Simulation summary

* w-AlN:Cr with Cr at 16.7% of cation sites, stress-free, single Al40Cr8N48 special quasirandom structure, collective polarization reversal through the hexagonal-BN-like intermediate: r²SCAN+rVV10 (remark: this method missed its lab check; an electronic state is unsure; real films switch at far lower fields) ideal coercive field from the steepest point of the switching energy profile, forward 16.9 MV/cm, intrinsic E_c from the steepest slope of the path (backward) 17.4 MV/cm
* polar orthorhombic HfO2 with Sn substituting for 25% of the cations, fully relaxed, one Hf24Sn8O64 SQS, uniform shift-across (SA) switching path through Pbcm, O passing through the cation planes: r²SCAN+rVV10 (remark: this method missed its lab check; real films switch at far lower fields) ideal coercive field from the steepest point of the switching energy profile, forward 16.5 MV/cm, intrinsic E_c from the steepest slope of the path (backward) 16.5 MV/cm
* polar orthorhombic (Pca21) Hf0.5Zr0.5O2 with Al on 6.25% of the cation sites and Ta on 6.25% of the cation sites, 0 GPa, one Hf14Zr14Al2Ta2O64 quasirandom supercell, spatially uniform +P to −P switching, tetragonal pathway: r²SCAN+rVV10 (remark: this method missed its lab check; the tetragonal structure is distorted; real films switch at far lower fields) ideal coercive field from the steepest point of the switching energy profile, forward 10.9 MV/cm, intrinsic E_c from the steepest slope of the path (backward) 11.6 MV/cm
* w-GaN:Sc with Sc at 45.8% of cation sites, stress-free, single Ga26Sc22N48 special quasirandom structure, collective polarization reversal through the hexagonal-BN-like intermediate: r²SCAN+rVV10 (remark: this method missed its lab check; real films switch at far lower fields) ideal coercive field from the steepest point of the switching energy profile, forward 10.9 MV/cm, intrinsic E_c from the steepest slope of the path (backward) 11.2 MV/cm
* Ba-doped polar orthorhombic ZrO2 (Pca2₁) with Ba on 3.12% of cation sites and charge-compensating vacancies on 1.56% of O sites, (111) film, +1% biaxial strain, Zr31BaO63 SQS cell, homogeneous polarization switching with polar and spacer layers interchanged: r²SCAN+rVV10 (remark: this method missed its lab check; real films switch at far lower fields) ideal coercive field from the steepest point of the switching energy profile, forward 8.7 MV/cm, intrinsic E_c from the steepest slope of the path (backward) 7.8 MV/cm
* polar orthorhombic Hf0.5Zr0.5O2 with Ti substituting for 18.8% of the cations, 0 GPa, one Hf13Zr13Ti6O64 quasirandom supercell, spatially uniform +P to −P switching, tetragonal pathway: DFT-LDA (remark: the same calculation in r2SCAN+rVV10 missed its lab check; the tetragonal structure is distorted; real films switch at far lower fields) ideal coercive field from the steepest point of the switching energy profile, forward 15.8 MV/cm, intrinsic E_c from the steepest slope of the path (backward) 10.8 MV/cm
* w-AlN:Nd with Nd at 25% of cation sites, stress-free, single Al36Nd12N48 special quasirandom structure, collective polarization reversal through the hexagonal-BN-like intermediate: r2SCAN meta-GGA (remark: the same calculation in r2SCAN+rVV10 missed its lab check; real films switch at far lower fields) ideal coercive field from the steepest point of the switching energy profile, forward 37.4 MV/cm, intrinsic E_c from the steepest slope of the path (backward) 33.5 MV/cm
* wurtzite Al0.83Sc0.17N with Gd on 12.5% of the cation sites, stress-free, one quasi-random Al34Sc8Gd6N48 cell, uniform polarization reversal through the layered hexagonal structure: r²SCAN+rVV10 (remark: this method missed its lab check; real films switch at far lower fields) ideal coercive field from the steepest point of the switching energy profile, forward 19.3 MV/cm, intrinsic E_c from the steepest slope of the path (backward) 21.6 MV/cm
* Sc-doped polar orthorhombic ZrO2 (Pca2₁) with Sc on 6.25% of cation sites and charge-compensating vacancies on 1.56% of O sites, film orientation (001), biaxial strain -2%, one Zr30Sc2O63 SQS, switching path: uniform, via tetragonal: r2SCAN meta-GGA (remark: the same calculation in r2SCAN+rVV10 missed its lab check; real films switch at far lower fields) ideal coercive field from the steepest point of the switching energy profile, forward 8.4 MV/cm, intrinsic E_c from the steepest slope of the path (backward) 8.0 MV/cm
* polar orthorhombic HfO2 with Si substituting for 6.25% of the cations, film orientation (001), biaxial strain +1%, one Hf30Si2O64 SQS, switching path: uniform, via tetragonal: DFT-LDA (remark: the same calculation in r2SCAN+rVV10 missed its lab check; the polar phase is strongly distorted; the tetragonal structure is distorted; real films switch at far lower fields) ideal coercive field from the steepest point of the switching energy profile, forward 12.6 MV/cm, intrinsic E_c from the steepest slope of the path (backward) 18.5 MV/cm
* polar orthorhombic (Pca21) HfO2 with V on 3.12% of the cation sites and N on 1.56% of the anion sites, fully relaxed, one Hf31VO63N SQS, uniform shift-across (SA) switching path through Pbcm, O passing through the cation planes: DFT-LDA (remark: the same calculation in r2SCAN+rVV10 missed its lab check; real films switch at far lower fields) ideal coercive field from the steepest point of the switching energy profile, forward 17.8 MV/cm, intrinsic E_c from the steepest slope of the path (backward) 17.8 MV/cm
* polar orthorhombic (Pca21) HfO2 with La on 6.25% of the cation sites and Mo on 3.12% of the cation sites, unstressed, a single quasi-random Hf29La2MoO64 supercell, uniform P reversal in which polar and spacer layers trade places: DFT (PBEsol) (remark: the same calculation in r2SCAN+rVV10 missed its lab check; another path to the same state is lower; real films switch at far lower fields) ideal coercive field from the steepest point of the switching energy profile, forward 11.6 MV/cm, intrinsic E_c from the steepest slope of the path (backward) 11.7 MV/cm
* orthorhombic Pca2_1 Hf0.5Zr0.5O2 with Ga and Sc on 3.12% and 3.12% of the cation sites and compensating V_O on 1.56% of the O sites, unstressed, a single quasi-random Hf15Zr15GaScO63 supercell, uniform P reversal in which polar and spacer layers trade places: DFT (PBEsol) (remark: the same calculation in r2SCAN+rVV10 missed its lab check; another path to the same state is lower; real films switch at far lower fields) ideal coercive field from the steepest point of the switching energy profile, forward 16.6 MV/cm, intrinsic E_c from the steepest slope of the path (backward) 13.0 MV/cm
* w-AlN:B with B at 12.5% of cation sites, stress-free, single Al42B6N48 special quasirandom structure, collective polarization reversal through the hexagonal-BN-like intermediate: r²SCAN+rVV10 (remark: this method missed its lab check; real films switch at far lower fields) ideal coercive field from the steepest point of the switching energy profile, forward 33.2 MV/cm, intrinsic E_c from the steepest slope of the path (backward) 33.3 MV/cm
* polar orthorhombic (Pca21) ZrO2 with Dy on 6.25% of the cation sites and compensating vacancies on 1.56% of the O sites, stress-free, one quasi-random Zr30Dy2O63 cell, uniform polarization reversal with oxygen crossing the cation planes, through Pbcm: r2SCAN meta-GGA (remark: the same calculation in r2SCAN+rVV10 missed its lab check; real films switch at far lower fields) ideal coercive field from the steepest point of the switching energy profile, forward 15.8 MV/cm, intrinsic E_c from the steepest slope of the path (backward) 14.9 MV/cm
* orthorhombic Pca2₁ HfO2, biaxial strain 0% in the (011) film plane, domain-wall-free polarization switching through the t-phase: DFT-LDA (remark: the same calculation in r2SCAN+rVV10 missed its lab check; real films switch at far lower fields) ideal coercive field from the steepest point of the switching energy profile, forward 19.8 MV/cm, intrinsic E_c from the steepest slope of the path (backward) 19.0 MV/cm